DFT results

calcium-doped HfO2 in the polar Pca2_1 phase, Ca on 3.12% of cation sites with compensating V_O on 1.56% of O sites, ε_biax = -1%, (111) film, one Hf31CaO63 SQS, monodomain, axes: 1 long, 3 along P (P = 0 in fluorite) by r2SCAN+rVV10 (remark: not checked against measurements) → piezoelectric charge constant d33,f of a clamped film, perpendicular to the film plane -2.41 pm/V
S at the Σ9 (221)[1-10] symmetric tilt grain boundary in fcc Rh, interstitial solute, areal density 1.15 nm⁻² by PBEsol + Landauer transport (remark: the same calculation in r2SCAN missed its lab check on pure metals' clean boundaries; may not be converged) → RA_doped − RA_clean 0.034 fΩ m², area-specific resistance 0.442 fΩ m², ⟨R⟩, average electron reflection probability 49.8 %, ballistic Landauer conductance per unit area 1.128 ×10¹⁵ S/m²
free-standing 2H-MoSe2 monolayer with Pt at the Mo site by r2SCAN+rVV10 (remark: a lower bound, as the guest's own compounds aren't counted; not checked against measurements) → E_form of the neutral defect, Mo-rich, Pt reference: fcc bulk 3.89 eV, E_form of the neutral defect, Se-rich, Pt reference: fcc bulk 1.84 eV
amorphous oxide with a metal composition of In:Ga:Zn = 3:1:2, non-defective by LAK ΔSCF on r2SCAN geometries (remark: such values missed their lab check; a learned potential made the glass) → change in the mean binding-energy difference O 1s less Ga 2p (relative to crystalline β-Ga2O3, mean over 7 quenched samples) -0.38 eV, change in the mean binding-energy difference O 1s less Ga 2p (relative to crystalline β-Ga2O3, lowest of 7 quenched samples) -0.47 eV, change in the mean binding-energy difference O 1s less Ga 2p (relative to crystalline β-Ga2O3, highest of 7 quenched samples) -0.30 eV, 1-standard-deviation spread of the change in the mean oxygen 1s minus gallium 2p binding energy difference over 7 quenched samples 0.07 eV, change in the mean binding-energy difference O 1s less In 3d (relative to crystalline In2O3, mean over 7 quenched samples) 0.02 eV, change in the mean binding-energy difference O 1s less In 3d (relative to crystalline In2O3, lowest of 7 quenched samples) -0.05 eV